Calculated properties

Within SevenNet-0 (machine-learned potential), NiIrGeSi (P4mm, tetragonal) is found to have a lowest ω_opt(Γ) (< 0 if imaginary) of 57.54 cm-1. Within DFT (PBE), NbYBa2O6 (Fm-3m, cubic) (+1% biaxial strain in the (111) plane, other dimensions held) is found to have a lowest ω_opt(Γ) (< 0 if imaginary) of -82.27 cm-1. Sn2CaBaO6 (Pm, monoclinic) was studied in rigid-ion Morse (force field) (remark: doubtful), where its lowest ω_opt(Γ) (< 0 if imaginary) equals 15.93 cm-1. diamond (C) (+2% biaxial strain in the (001) plane) was studied in DFT (LDA), where its lowest ω_opt(Γ) (< 0 if imaginary) equals 1285 cm-1.